DFT results

Q: What does PBE+U give for Eu₃Sm₂Sb₃ in P6₃/mcm?
A: The a is 9.380 Å and the lattice parameter c is 6.827 Å.